AsI3 (R-3): calculated and measured properties

Band gap: calculated: TASK, on the r²SCAN+rVV10 structure 2.71 eV; evGW0, on the r²SCAN+rVV10 structure 3.25 eV; HSE06, on the r²SCAN+rVV10 structure 2.82 eV; G₀W₀@HSE06, on the r²SCAN+rVV10 structure 3.25 eV; r²SCANh 3.00 eV; an optimally tuned hybrid with spin-orbit coupling, on the r²SCAN+rVV10 structure 2.86 eV; r²SCAN+D3 2.38 eV; PBE0 3.38 eV; DFT-LDA 1.92 eV; QSGW with the vertex, on the r²SCAN+rVV10 structure 3.16 eV; HSE 2.83 eV; r²SCAN 2.37 eV; PBE+D3 2.04 eV; HSE06 with spin-orbit coupling, on the r²SCAN+rVV10 structure 2.44 eV | lab: 2.31 eV (90 K, indirect, optical absorption)
Formation energy: calculated: PET-OMat-S+D3(BJ) (machine-learned potential) -0.531 eV/atom; r²SCAN -0.21 eV/atom; r²SCANh -0.215 eV/atom; HSE -0.217 eV/atom; MACE-MPA-0 (a learned potential that was trained on PBE), at its own relaxed structure and not DFT's -0.196 eV/atom; DFT-LDA -0.586 eV/atom; BEEF-vdW, with its ensemble's spread -0.205 eV/atom; MACE-MPA-0+D3(BJ) (machine-learned potential) -0.569 eV/atom; r²SCAN+D3 -0.195 eV/atom; PBE0 -0.217 eV/atom; rev-vdW-DF2 -0.188 eV/atom; r²SCAN0 -0.219 eV/atom; vdW-DF2 -0.196 eV/atom; HSE06, corrected for spin-orbit coupling -0.208 eV/atom | lab: -57 kJ/mol, or -0.148 eV/atom (formation enthalpy, 298 K)
Cohesive energy: calculated: r²SCAN 1.86 eV/atom; RPA, on the r²SCAN+rVV10 structure 1.78 eV/atom; r²SCAN+rVV10 2.05 eV/atom; AFQMC, on the r²SCAN+rVV10 structure 2.01 eV/atom; diffusion Monte Carlo, on the r²SCAN+rVV10 structure 1.84 eV/atom | lab: 1.76 eV per atom (heats of formation)